Simulation summary

* triclinic LiS$_{8}$ (P$\bar{1}$), at 3 GPa: LDA volume 17.7 Å³/atom
* chalcopyrite ZnSnN2 (I-42d), -0.5% biaxial strain in the (001) plane: HSE06 volume 13.4 Å³/atom